Simulation summary

wurtzite GaN (P63mc, no. 186), As(N)-V(N) pair, charge +1, atom: Ga with 2 N at 1.96 Å, 1 As at 2.28 Å and 1 Ga at 2.69 Å, 1.7 Å from the defect by PBEsol ΔSCF on r²SCAN geometries (remark: such values missed their lab check, which had only other elements) => Ga 2p core-level shift relative to the perfect crystal 0.34 eV
hcp Ru(10-10) with an ordered adlayer of one H atom per primitive surface cell, cut with its top layer 0.78 Å above the next, primitive surface cell by r²SCAN + Boltzmann transport (remark: this method missed its lab check; the layer's order was imposed; the layer has no moiré or disorder to scatter from) => complement of the specularity parameter, 1 - p (0 for specular scattering) 0.356, surface-scattering contribution to the resistivity–thickness product per surface, thick-film limit, averaged over current directions 2.41 μΩ cm nm, (ρ − ρ_bulk)·d per surface of a thick film, current parallel to [1-210] 2.68 μΩ cm nm, (ρ − ρ_bulk)·d per surface of a thick film, current parallel to [0001] 2.14 μΩ cm nm
single F atom inserted into amorphous Mo2C, in one cell, at the most stable site, with nearby atoms Mo 2.11, Mo 2.12, Mo 2.19, Mo 2.26 Å away by r2SCAN (remark: a learned potential made the glass) => F vib. freq. (lowest of 3, fixed host) 267 cm⁻¹, F vibrational frequency (host atoms fixed, middle of three modes) 430 cm⁻¹, vibration frequency of the stiffest of the three fluorine modes in a static host 467 cm⁻¹
substrate-free ZrO2 film with a thickness of 6 cation layers, cut parallel to the (001) plane of the polar Pca21 crystal, polar axis c, 1×2 cell, with 2 × (OH⁻ added on the positive face and H⁺ added on the negative face), doped with 1 Ge for Zr per 53 Å² cell, dopants in the middle layers by r²SCAN on r²SCAN+rVV10 geometries (remark: not checked against measurements; sensitive to the arrangement of H; its sign can depend on which middle layer the dopants took) => dopant-induced shift in the vacuum-level step ΔE_vac (P+ surface minus P− surface) 0.86 eV
beta-N4Si3, point defect Bi(Si), net spin 0 μB at charge -1 and 1 μB at charge -2 by DD-r²SCAN (remark: it has rearranged away from the named sites; such barriers missed their lab check, and real ones can be far lower) => classical electron capture barrier at charge -1 from the configuration coordinate diagram 0.06 eV, ΔE_b for e⁻ capture (Marcus), initial charge state -1 0.05 eV
(Al, V) co-doped rutile TiO2 with 1 Al and 1 V on Ti sites in 16 formula units, lowest arrangement found, stress-free, space group Cm by HSE06 on r²SCAN+rVV10 geometries (remark: not checked against measurements) => theoretical band gap 3.03 eV
the gas-phase reaction SiMe3(OPh) → SiMe3 + OPh by a collision-limit estimate on r²SCAN-D4//PBE0-D3(BJ) (remark: not checked against measurements) => log10(k∞,max/s⁻¹) at 200 °C -23.8, log10(k∞,max/s⁻¹) at 300 °C -16.2, log10(k∞,max/s⁻¹) at 400 °C -10.9
cubic Si (Fd-3m, no. 227), interstitial copper atom at a 30° Shockley partial dislocation, Burgers vector 1/6⟨112⟩, line along ⟨110⟩, glide plane (111), core structure: glide set, with its core atoms paired along the line, one defect per 15.4 Å of line by r2SCAN => d_min(Cu–X) in bulk, X = any neighboring atom, charge state +1 2.42 Å, Löwdin charge of Cu in the bulk, charge state +1 0.88 e